DFT results

Within PET-OMat-S (machine-learned potential), Ag$_{4}$InSn$_{2}$Sb (space group Pmm2) (remark: doubtful: it relaxed to a cell whose proportions differ from the given one's by over 8%) is found to have a volume per atom of 22.6 Å³/atom. Within HSE06, Ba$_{5}$AuZn$_{4}$ (space group P4/mmm) (ε_[100] = +1.5%, uniaxial) is found to have a volume per atom of 34.8 Å³/atom. SnPt$_{4}$S$_{10}$ (space group C2/m) (at a pressure of 3 GPa) was studied in PET-OMAD-S+D3(BJ) (machine-learned potential), where its volume per atom equals 16.4 Å³/atom. Within SevenNet-l3i5 (machine-learned potential), YRh$_{2}$P$_{2}$ (space group P4/nmm) is found to have a volume per atom of 16.2 Å³/atom.